Computed values

tetragonal Bi5Sn2Ba4 in I4/mmm
functional: DFT-r2SCAN
formation energy: -0.65 eV/atom

Cu2MgSiS4 in Pmn21
functional: DFT-r2SCAN
shear modulus: 31 GPa
Young's modulus: 83 GPa

monoclinic InCdAgS3 in Cm
functional: DFT-HSE06
complexity factor of the holes in HSE06: 6.5
hole mass in HSE06, in the lightest direction: 0.31 mₑ
least vertical distance from the holes' band to the next, near its edge, in HSE06: 0.34 eV
assured complexity factor of the holes in HSE06: 4.9
assured density-of-states mass of the holes in HSE06: 2.03 mₑ

monoclinic FeSb4 in C2/m
functional: DFT-r2SCAN
free path beyond which half of the heat is carried at 300 K by the Boltzmann equation in r2SCAN: 68.9 nm
share of the heat-carrying phonons' scattering that is by four-phonon collisions at 300 K by the Boltzmann equation in r2SCAN: 6.8 %

cubic Al7InSb8 in F-43m
functional: r²SCAN+rVV10
density: 4.45 g/cm³
energy above competing phases: 5 meV/atom
cohesive energy: 3.43 eV/atom

tetragonal ScGdGe in I4/mmm
functional: r²SCAN, with independent particles
film's extinction coefficient k at 248 nm: 2.04
film's refractive index n at 248 nm: 2.15

tetragonal ZnMgSi2P4 in I-4
functional: HSEsol, of the electrons alone, at long wavelengths
birefringence: 0.011
refractive index: 2.882

monoclinic Ga3YN4 in Cm
functional: DFT-r2SCAN
shear modulus: 57 GPa
Young's modulus: 153 GPa